First-principles data

Formula & Space group & Case & Functional & E_vac − EF [eV] \\
\hline
ZrVSe(001) slab & I4/mmm & - & r2SCAN+rVV10 & 2.49 \\
TiAlB4 & P6/mmm & (0001) surface & r2SCAN & 4.39 \\
CsNi4Ga2Se2(001) slab & P4/mmm & nonmagnetic calculation & PBE & 1.07 \\
Ba3ScPo2Se3 & P63/mcm & (21-30) surface & r2SCAN+rVV10 & 2.15 \\
GaZrSe(101) slab & Pnma & - & r2SCAN+rVV10 & 3.77 \\
Sr2PdAu(211) slab & Fm-3m & - & r2SCAN & 2.42 \\
ordered Mg0.75Zn0.25Pt(001) slab & P4/mmm & - & r2SCAN & 4.17 \\
Ca3Cu2Si2(0001) slab & R-3m & - & r2SCAN & 2.99 \\
rhombohedral MoB2(01-15) slab & - & - & r2SCAN+rVV10 & 4.52 \\
half-Heusler MgCuBi & F-43m & (100) surface & r2SCAN & 4.03 \\
cubic Laves phase SrPd2(311) slab & Fd-3m & - & r2SCAN & 3.16 \\
BaTe2O7(001) slab & I4/mmm & - & r2SCAN+rVV10 & 9.24 \\
Pa3Ta & Pm-3m & (221) surface & PBE & 3.33 \\
MgMo4B4(001) slab & P-4m2 & - & r2SCAN+rVV10 & 2.80 \\
LuNi2Ga(111) slab & Fm-3m & nonmagnetic calculation & r2SCAN & 3.27 \\
TiGeAs(001) slab & P4/nmm & - & r2SCAN & 5.01 \\
Ba3ScTe2S3(21-30) slab & P63/mcm & - & r2SCAN+rVV10 & 2.23 \\
NaTa3N4 & P-3m1 & (01-12) surface & PBE & 3.76 \\
Zr2TlC(10-12) slab & P63/mmc & - & r2SCAN+rVV10 & 3.32 \\
RhIrO3(102) slab & P21/c & - & r2SCAN & 5.54 \\
CeN & Fm-3m & (100) surface & r2SCAN+rVV10 & 2.00 \\
MoNi4(121) slab & I4/m & nonmagnetic calculation & r2SCAN & 5.04 \\
TiIr(111) slab & Cmcm & - & PBE & 4.43 \\
Ba2Pt(101) slab & Pnnm & - & PBE & 2.30 \\
LuRhPo(110) slab & F-43m & - & r2SCAN+rVV10 & 3.62 \\
KMo2As2 & I4/mmm & (001) surface & r2SCAN+rVV10 & 1.58 \\
AcPt2Si2(311) slab & C2/m & - & r2SCAN & 3.97 \\
Cs4LiSiO4 & P-4 & (100) surface & PBE & 1.73 \\
Pt2CuGa(001) slab & P4/mmm & - & r2SCAN & 4.43 \\
SrSc4TiRu4(001) slab & P4/nmm & - & r2SCAN & 2.45 \\
Ni2InGa2(01-12) slab & P-3m1 & nonmagnetic calculation & r2SCAN & 4.36 \\
HfSiSe(001) slab & P4/nmm & - & r2SCAN+rVV10 & 4.80 \\